Computed values

Within r²SCAN+rVV10, initially bare Mo(110), after adsorbing 4.8 H per nm² (0.84 nm² cell) (remark: from a provisional projection) is found to have a mean H-Mo ICOHP (added H bonded to 3 Mo) of -1.59 eV and a mean H-Mo bond order ICOBI (added H bonded to 3 Mo) of 0.23.